Calculated properties

crystal & space group & functional & directionally averaged hole effective mass (harmonic mean) [mₑ] \\
\hline
rhombohedral CdPbSTe & R3m & SCAN & 0.421 \\